Computed values

Crystal & Symmetry & Method & Result \\
\hline
orthorhombic ScCuCaSeS$_2$ & Cmcm & HSE06 hybrid DFT & calculated electronic band gap 1.7 eV \\
CeCl3F & C2/m & r²SCAN+rVV10 & volume per atom 23 Å3/atom \\